Simulation summary

At the PET-OMAD-S (machine-learned potential) level, a neutral Pt-on-La antisite defect in NiPt$_{3}$La$_{2}$Si$_{4}$ [#115] (30-atom cell, chemical potentials of the pure elements) shows a formation enthalpy of 3.32 eV. According to PET-MAD-S 1.6 (machine-learned potential), the neutral Sn vacancy (site 2 of 3) in Sn$_{3}$Ge$_{7}$Si$_{6}$ [#8] (32-atom cell, chemical potentials of the pure elements) has a formation enthalpy of 1.90 eV.